formula  symmetry  system  theory  remark  result
ZrPtNi3Pd  No. 8  Cm order with 33% unlike pairs  hybrid DFT (HSE06)  -  density of states within about 0.4 eV of the Fermi level 0.534 states/eV per atom
Hf2Sn3Te10  No. 12  -  DFT-LDA  -  density of states within about 0.4 eV of the Fermi level 0.490 states/eV per atom
HfVSn2S8  No. 156  +1% biaxial strain in the (0001) plane, other dimensions held  DFT-LDA  -  density of states within about 0.4 eV of the Fermi level 0.267 states/eV per atom; spin polarisation near the Fermi level 73.68 %; largest spin moment on one atom 1.129 μB
Ba2ScSnO6  No. 225  -  hybrid DFT (HSE06)  -  density of states within about 0.4 eV of the Fermi level 0.592 states/eV per atom
TiMo3S6Te2  No. 156  +1.6% biaxial strain in the (0001) plane  HSE06+D3(BJ)  -  density of states within about 0.4 eV of the Fermi level 0.156 states/eV per atom
Pb2Sn3HgTe6  No. 12  -  TASK  -  density of states within about 0.4 eV of the Fermi level 0.265 states/eV per atom
Nb4MoGa  P4/mcc  -  vdW-DF-cx  -  density of states within about 0.4 eV of the Fermi level 1.105 states/eV per atom
TaMo3Se8  No. 187  -0.8% biaxial strain in the (0001) plane  LDA+SOC  -  density of states within about 0.4 eV of the Fermi level 0.210 states/eV per atom
Nb4Se3S5  No. 156  -  rVV10  -  density of states within about 0.4 eV of the Fermi level 0.576 states/eV per atom; shear modulus (Hill average) 28.34 GPa; Young's modulus (Hill average) 70.11 GPa; energy relative to the Cm order with 58% unlike pairs 1.214 meV/atom; Poisson's ratio (Hill average) 0.237
PtAu3Cu2Al10  Amm2  -  TM  -  density of states within about 0.4 eV of the Fermi level 0.317 states/eV per atom
Ta3HfO8  No. 47  -  r²SCAN-L  doubtful: the cells may differ in a second way, such as a distortion that only some of them made, so their differences needn't come from the stated change  density of states within about 0.4 eV of the Fermi level 0.925 states/eV per atom
Hf3Ta4TiSi4  No. 38  -  r²SCAN-L  -  density of states within about 0.4 eV of the Fermi level 0.528 states/eV per atom
IrO2 (iridium oxide)  No. 205  -3% biaxial strain in the (001) plane  mBEEF  -  density of states within about 0.4 eV of the Fermi level 0.613 states/eV per atom
MoSe2 (molybdenum diselenide)  No. 205  -  BLYP  -  density of states within about 0.4 eV of the Fermi level 0.612 states/eV per atom; spin polarisation near the Fermi level -11.55 %; largest spin moment on one atom 1.764 μB
Nb2SSeTe2  P3m1  on the lattice of Mo2SSeTe2  r²SCAN+SOC  -  density of states within about 0.4 eV of the Fermi level 0.845 states/eV per atom
Re3Pt12Ni  No. 123  -  hybrid DFT (HSE06)  -  density of states within about 0.4 eV of the Fermi level 0.563 states/eV per atom; spin polarisation near the Fermi level 23.79 %; largest spin moment on one atom 2.215 μB
Co5Cu2Al7  P4/mmm  -  DFT-LDA  -  density of states within about 0.4 eV of the Fermi level 0.425 states/eV per atom
Co3RuNi4Si4  No. 2  -  optB88-vdW  -  density of states within about 0.4 eV of the Fermi level 0.786 states/eV per atom
VSeS  No. 166  -  rev-vdW-DF2  -  density of states within about 0.4 eV of the Fermi level 0.649 states/eV per atom; spin polarisation near the Fermi level 2.70 %; largest spin moment on one atom 0.467 μB
Ca2Cu6P5  I4/mmm  -1.6% biaxial strain in the (001) plane  DFT (PBEsol)  -  density of states within about 0.4 eV of the Fermi level 0.209 states/eV per atom; energy relative to the unstrained cell 4.513 meV/atom; mean in-plane stress, positive in tension -2.900 GPa
TaMoCN  No. 156  P3m1 order with 19% unlike pairs  DFT (r2SCAN)  -  density of states within about 0.4 eV of the Fermi level 0.375 states/eV per atom; energy relative to the P3m1 order with 12% unlike pairs 11.80 meV/atom
CuNiAl12  No. 148  -  DFT (PBEsol)  -  density of states within about 0.4 eV of the Fermi level 0.398 states/eV per atom
NbNi2Al8  Immm  +3% biaxial strain in the (100) plane  r²SCAN+rVV10  doubtful: the average over energy may be far from the value at the Fermi level itself, and can even change the other way  density of states within about 0.4 eV of the Fermi level 0.296 states/eV per atom
Ag5BiO5  No. 12  +1.6% biaxial strain in the (001) plane  hybrid DFT (HSE06)  doubtful: the average over energy may be far from the value at the Fermi level itself, and can even change the other way  density of states within about 0.4 eV of the Fermi level 0.222 states/eV per atom